{"compound": "trigonal KTlS", "space_group": "P3m1", "method": "DFT-r2SCAN", "mass density [g/cc]": 4.767, "mean nearest-neighbour distance [Å]": 2.927, "cell parameter a [Å]": 4.253, "c-axis lattice parameter [Å]": 6.127, "⟨d⟩ from the K site to its 3 NNs [Å]": 3.065}
{"compound": "hexagonal WNbS2Se2", "space_group": "P-6m2", "method": "HSE06+D3(BJ)", "electronic density of states near the Fermi level (within about 0.2 eV) [states/eV per atom]": 0.333, "shear modulus (VRH average) [GPa]": 45.47, "isotropic Young's modulus in the Voigt–Reuss–Hill (VRH) scheme [GPa]": 111.9, "C11 [GPa]": 216.3, "C12 [GPa]": 60.87, "C13 [GPa]": 12.84}
{"compound": "orthorhombic BaZnGe", "space_group": "Cmcm", "method": "DFT (LDA)", "electronic density of states near the Fermi level (within about 0.4 eV) [states/eV per atom]": 0.364}
{"compound": "Hf3TiCN3", "space_group": "Pmm2", "system": "on the lattice of Hf3ZrCN3", "method": "HISS", "calculated electronic band gap [eV]": 0.00}